{"formula": "clean (110) surface of tungsten", "case": "surface W atom (bonded to 10 W, and to N of the adsorbate; 0.1 Å above the adsorbate-free surface's top heavy atom; one of 2 alike) beside intact adsorbed NH2, coverage 0.88 × 10¹⁴ cm⁻²", "xc": "PBEsol ΔSCF on r2SCAN+rVV10 geometries", "remark": "its lab check passed, but had no case like this; at best metastable, as a reacted form is lower", "W 4f7/2 BE (vs. EF, one-point calibration to experiment) [eV]": 31.30, "binding energy offset of the tungsten 4f7/2 photoemission peak from the substrate's own peak [eV]": -0.09}
{"formula": "clean monoclinic HfO2(001) surface", "case": "W atom (bonded to 6 F, and to O of the surface) of intact adsorbed WF6, coverage 0.95 × 10¹⁴ cm⁻²", "xc": "PBEsol ΔSCF on r2SCAN+rVV10 geometries", "remark": "its lab check passed, but had no case like this; the surface is metastable, as it has a lower form; its calibration, in a metal, may not carry over; at best metastable, as a reacted form is lower; a bond of the surface opens; less sure, as electrons probably drifted into a level that the hole pulls down; functionals disagree widely; less sure for a transition metal in a compound", "W 4f7/2 core ionization energy (relative to the vacuum level of the surface with no adsorbate, calibrated using one experimental peak) [eV]": 42.71}
{"formula": "clean GaAs(110)", "case": "W atom (in F5W; bonded to 5 F, and to As of the surface) of the adsorbed product of the step WF6 → WF5* + F*, coverage 0.74 × 10¹⁴ cm⁻²", "xc": "r2SCAN ΔSCF on r2SCAN+rVV10 geometries", "remark": "its lab check passed, but had no case like this; its calibration, in a metal, may not carry over; the product may have lower forms; less sure, as electrons probably drifted into a level that the hole pulls down; less sure for a transition metal in a compound", "W 4f7/2 core ionization energy (relative to the vacuum level of the surface with no adsorbate, calibrated using one experimental peak) [eV]": 40.23}
{"formula": "bare Ta(110)", "case": "W atom (in ClW; bonded to Cl, and to 4 Ta of the surface) of reacted WCl5 (split into ClW (on Ta) and 4 × Cl (on Ta)), coverage 0.81 per nm²", "xc": "RPBE ΔSCF on r2SCAN+rVV10 geometries", "remark": "its lab check passed, but had no case like this; its calibration, in a metal, may not carry over; other products may be lower; less sure for a transition metal in a compound", "W 4f7/2 BE (vs. EF, one-point calibration to experiment) [eV]": 30.53}